ordered Hf0.75Zr0.25S2 [Pm]
functional: LDA
remark: doubtful: it includes the strain energy of another functional's geometry
energy of mixing from HfS2 and ZrS2 in the R-3m structure: 0.590 meV/atom